First-principles data

crystal; system; method; effective coordination number (ECN) of Mg; mean bond length of magnesium atoms [Å]; effective coordination number (ECN) of Hf; mean bond length of hafnium atoms [Å]; effective coordination number (ECN) of W; mean bond length of tungsten atoms [Å]
HfO₂ (polar orthorhombic, No. 29) doped with Mg and W on 6.25% and 6.25% of the cation sites respectively; stress-free, one quasi-random Hf28Mg2W2O64 cell; r²SCAN+rVV10; 6.1; 2.136; 6.7; 2.125; 6.4; 1.970